- 5-layer stack of MoS2 in AbA CaC BcB AbA BaB stacking, stacking listed bottom to top, anions in uppercase: HSE06 on r2SCAN+rVV10 geometries (remark: not checked against measurements) E_CBM(K) − E_vac (top side) -4.218 eV, layer 1 contribution to the CBM (layers counted from the bottom) 0.00 %, layer 2 contribution to the CBM (layers counted from the bottom) 0.00 %, layer 3 contribution to the CBM (layers counted from the bottom) 0.00 %, layer 4 contribution to the CBM (layers counted from the bottom) 100 %, layer 5 contribution to the CBM (layers counted from the bottom) 0.00 %
- amorphous phase of In-Ga-Zn-O with 10:1:1 cation stoichiometry, O atom (neighbours Zn at 1.95 Å (which has 4 O), In at 2.13 Å (4 O), In at 2.17 Å (5 O), In at 2.29 Å (5 O); 2.46 Å from the defect) at an O vacancy holding one H (charge +1; as H on metal; the missing O was bonded to 3 In; nearest metals In at 1.8 Å, In at 2.2 Å, In at 2.3 Å, In at 3.2 Å and In at 3.6 Å): LAK ΔSCF on r2SCAN geometries (remark: not checked against measurements; a learned potential made the glass; without the cell's charged background, about 0.2 eV higher per unit of positive charge) O 1s XPS binding energy shift vs. the mean over O atoms in the defect-free film 0.51 eV
- amorphous AlN, one Ar atom, at one cell's bottleneck, in a ring of 5 Al and 5 N atoms, centred 1.44 Å from the nearest atom of the undisturbed glass, closest contact Ar to Al 2.21 Å: r2SCAN+rVV10 (remark: a learned potential made the glass; bonds of the glass change; a lower path may be missing) diffusion jump length λ 4.5 Å, maximum net displacement of a glass atom in the jump over the barrier 2.6 Å, energy barrier for that single jump from its higher-energy side at coarser settings 2.39 eV, hopping barrier for that one jump from its deeper minimum, using coarser settings 2.90 eV
- [Cu(H2O)4]⁺(aq) + C4H5NO4²⁻(aq) ⇌ [Cu(C4H5NO4)(H2O)]⁻(aq) + 3 H2O, ligand, in any protonation state: iminodiacetate: PBE0-D3(BJ)/SMD//B3LYP-D4 with no outer waters (remark: the same calculation in ωB97M-V/SMD missed its lab check; the method's mean absolute error on like measurements is 8.8 log units) log K for binding at 25 °C 12.5
- non-crystalline InGaZnO4, O atom (of a hydroxyl; neighbours Ga at 1.86 Å (which has 5 O), In at 2.17 Å (6 O); H at 1.035 Å; 1.03 Å from the defect) at interstitial H (charge +1; as a hydroxyl; nearest metals Ga at 2.3 Å, Zn at 2.6 Å, In at 2.8 Å, In at 2.9 Å and In at 3.0 Å): LAK with a full core hole on r2SCAN geometries (remark: such values missed their lab check; a learned potential made the glass; includes a lasting rearrangement of the glass) O K-edge XAS onset shift vs. the same atom in the defect-free structure 1.20 eV, defect-induced shift of the same atom's O K-edge absorption centroid 1.03 eV
- glassy Hf2Si2O5N2, reaction Hf-N + NH3 → Hf-NH2 + H-N of one molecule with one Hf-N bond, average of 3 typical bonds: r2SCAN+rVV10 (remark: barely checked against measurements; a learned potential made the glass; probably about 0.2 eV too low, to judge by coupled cluster on molecules; the search is unsure in glasses with a metal; at some sites the attacked bond doesn't fully break; at some sites a higher saddle may lie on the way; at some sites it includes a lasting rearrangement of the glass) TS energy (relative to the isolated molecule and bare glass) 1.79 eV
- isolated slab with 8 metal-atom layers built from bulk ferroelectric Pca21 ZrO2 in the (101) orientation, polar c axis, coverage of 3 HCl per 37 Å² on each face: r2SCAN+rVV10 (remark: not checked against measurements; it may have no barrier to the lower form; only metastable) out-of-plane distance between metal-ion layers 1 and 2, numbered from the positively poled face 1.895 Å, out-of-plane distance between metal-ion layers 2 and 3, numbered from the positively poled face 2.118 Å, out-of-plane distance between metal-ion layers 3 and 4, numbered from the positively poled face 1.695 Å, out-of-plane distance between metal-ion layers 4 and 5, numbered from the positively poled face 1.884 Å, out-of-plane distance between metal-ion layers 5 and 6, numbered from the positively poled face 1.843 Å, out-of-plane distance between metal-ion layers 6 and 7, numbered from the positively poled face 1.853 Å
- the gas-phase oxidative addition Ni(PF3)3 + H2O → NiH(OH)(PF3)3: ωB97X-D3(BJ) (remark: a species has a lower, rearranged form) r_O–H (broken bond, product geometry) 3.33 Å, MBO(O···H) for the cleaved bond in the product 0.05, Ni–O internuclear separation for the product's new bond 1.89 Å, Ni–O Mayer bond order in the product (new bond) 0.75, Ni–H internuclear separation for the product's new bond 1.45 Å, Ni–H Mayer bond order in the product (new bond) 0.77
- monoclinic HfO2 (P21/c), interstitial Mo, charge +2, spin 1, about Ci symmetry, nucleus: O with 1 Mo at 2.08 Å and 3 Hf at 2.10 to 2.22 Å, 2.08 Å from the atom with the most spin, mean of 2 alike: r2SCAN on HSE06 geometries (remark: the ground state is unsure) ¹⁷O NQCC -1.74 MHz, ∫(ρ↑ − ρ↓) dV over the atom's Voronoi cell 0.065 electrons
- fcc Rh(111)/Rh(111) interface with 12.4 × 10¹⁴ Cl atoms/cm² between the two sides, order bottom → top, close-packed rows parallel, leads in twin relation: r2SCAN (remark: this method missed its lab check; an idealized interface; a small or negative work is unsure; it has moments that may be an artifact) W_sep at the weakest cut 0.05 J m⁻²
- amorphous Ga-Zn oxide (Ga:Zn = 1:1), O atom (neighbours Ga at 1.85 Å (which has 4 O), Ga at 1.94 Å (5 O), Ga at 2.01 Å (5 O)), defect-free, quenched sample 2: r2SCAN (remark: not checked against measurements; a learned potential made the glass) O 1s BE shift (initial state only) vs. mean O BE of the defect-free film -0.06 eV
- CoSi2(111)/Pca2_1-HfO2(111)/CoSi2(111) junction in short circuit with Si termination of both electrodes, thickness = 6 cation planes, misfit strain applied to the fluorite-type CoSi2 electrodes, abrupt interfaces and a single domain assumed, polarization w.r.t. nonpolar cubic fluorite: LDA on r2SCAN+rVV10 geometries (remark: the same calculation in HSE06 missed its lab check; the electrode is strained by up to 5.3%) electron barrier Φe at the interface with negative bound polarization charge 1.39 eV, electron barrier height for polarization directed toward the interface 1.66 eV, p-type Schottky barrier with polarisation pointing away from the interface 2.91 eV, Schottky barrier for holes ΦBp (P toward the contact) 2.64 eV